compound	case	method	remark	lower principal in-plane strain from the bulk's lattice (positive if tensile) [%]	higher principal in-plane strain from the bulk's lattice (positive if tensile) [%]	energy gained by relaxing the in-plane lattice [meV per cation]
a free-standing (010) film of 2 cation layers cut from polar orthorhombic (Pca21) Hf0.5Zr0.5O2	polar axis c, Hf and Zr in alternate planes, in-plane lattice relaxed, with areas as cut, bare	r2SCAN+rVV10	not checked against measurements; the film left that phase as it relaxed, and what it became depends on the search	1.69	2.43	30.3